Computed values

formula; symmetry; method; volume [Å³ per atom]
Ca₃CuRh; P2₁/m; PBEsol; 23.8